Simulation summary

Pt2Ag2Hg3 (I4/mmm)
functional: r2SCAN
E_form: 0.05 eV per atom

BaAu2O2 (I41/amd)
functional: r²SCAN+rVV10
E_form: -1.28 eV per atom

CaCe2UO8 (I4/mmm)
functional: HSE06
E_form: -3.36 eV per atom

Cs3ErAs2 (Ia-3)
functional: r2SCAN
E_form: -0.78 eV per atom

LaPt12 (I4/mmm)
functional: r2SCAN
E_form: -0.29 eV per atom

PbAl2S3 (P-31m)
functional: r2SCAN
E_form: -0.88 eV per atom

Nd3Cu3Sb4 (R-3m)
functional: r²SCAN+rVV10
E_form: -0.82 eV per atom

Ti4Ru7As6 (Im-3m)
functional: revTPSS
E_form: -0.58 eV per atom

Ti2Mn3Co (P63/mmc)
functional: r2SCAN
E_form: -0.18 eV per atom

ZrTa2SnC2 (R3m)
functional: PBEsol
E_form: -0.68 eV per atom

Be3Al4N6 (P63/mmc)
functional: HSE06
E_form: -1.26 eV per atom

HfTaC2 (P4/nmm)
functional: r2SCAN
E_form: -0.90 eV per atom

Mg2SnP2Te (I-4m2)
functional: r²SCAN+rVV10
E_form: -0.57 eV per atom

OsBeSi (Fdd2)
functional: r2SCAN
E_form: -0.52 eV per atom

Li5RhPd4In6 (F-43m)
functional: r²SCAN+rVV10
E_form: -0.51 eV per atom

A15 V3Sb
functional: r2SCAN
E_form: -0.27 eV per atom

CsScHf3Se8 (P-3m1)
functional: r²SCAN+rVV10
E_form: -1.66 eV per atom

InGa2Te3 (C2/m)
functional: r²SCAN+rVV10
E_form: -0.41 eV per atom

AgZn2GaTe4 (I-42m)
functional: r²SCAN+rVV10
E_form: -0.41 eV per atom

W3Mo3Ge2Si10 (Cmmm)
functional: r2SCAN
E_form: -0.31 eV per atom

Ni3ZnGa2 (P-3m1)
functional: r2SCAN
E_form: -0.35 eV per atom

Li2CaLuMgGaN4 (P2_1/m)
functional: r2SCAN
E_form: -1.04 eV per atom

Ga7Ge9Te8 (R3m)
functional: optB86b-vdW
E_form: -0.17 eV per atom

Cd2TeSe (I-42d)
functional: HSE06
E_form: -0.67 eV per atom

LiHg2AlO4 (P2/c)
functional: PBEsol
E_form: -1.48 eV per atom

Sn2MoO7 (P21/c)
functional: r²SCAN+rVV10
E_form: -1.98 eV per atom

Cu16Be7SnGe8Te32 (P-4)
functional: HSEsol
E_form: -0.23 eV per atom

Na7AsS2 (I4/mmm)
functional: HSE06+D3
E_form: -0.96 eV per atom

WMo3BC3 (P-6m2)
functional: r2SCAN
E_form: -0.09 eV per atom

Bi2(SeO3)2(SeO4) (C2/c)
functional: r2SCAN
E_form: -1.01 eV per atom

KGd3O2NI3 (Fmmm)
functional: r²SCAN+rVV10
E_form: -2.46 eV per atom

Y2CdF8 (P2_1/c)
functional: r2SCAN
E_form: -3.91 eV per atom